Calculated properties

1. low-cristobalite SiO2(101) carrying 4.9 NH2 per 100 Å², reaction N-H* + BCl3 → N-BCl2* + HCl (first ligand exchange), 1.63 nm² supercell: transition-state theory on HSE06-D3(BJ)//r2SCAN+rVV10 (remark: r2SCAN+rVV10 missed its lab check on barriers; the products lie above the transition state; the surface is metastable, as it has a lower form) log10(k/s⁻¹) from the adsorbed state at 100 °C 4.1, log10(k/s⁻¹) from the adsorbed state at 200 °C 6.0, log10(k/s⁻¹) from the adsorbed state at 300 °C 7.2, log10(k/s⁻¹) from the adsorbed state at 400 °C 8.1